First-principles data

reaction IrCl(CO)3* → Ir(CO)3* + Cl* on Si-terminated IrSi(011) (axes b < a < c) precovered with 7.6 Cl per nm², lateral cell area: 1.57 nm² by optB88-vdW//rev-vdW-DF2 (remark: the same calculation in rev-vdW-DF2 missed its lab check on clean surfaces' barriers; a bond is so stretched that an adsorbate may be little more than its pieces; the layer rearranges into a higher form than its reference, and a lower one may exist; an adsorbed state may be short-lived; it may split as it lands; the barrier may be far too high, as the path may not begin at the reactant's lowest pose) → activation barrier from the adsorbed reactant 0.91 eV
CdSe (space group No. 216), (111)[112̄] shear loading, all other σij = 0 by HSE06 on r2SCAN geometries (remark: on a coarse k-mesh that may miss the band edges) → band gap (at r2SCAN's highest stress) 0.93 eV